Computed values

| compound | symmetry | theory | remark | energy of mixing ΔE_mix (reference states: TiVS4 and ZrVS4, both in space group P2/m) [meV atom⁻¹] |
|---|---|---|---|---|
| ordered Zr0.5Ti0.5VS4 | C2/m, monoclinic | HSE06+D3(BJ) | doubtful: the cell and its end members may not have kept one structure | 8.005 |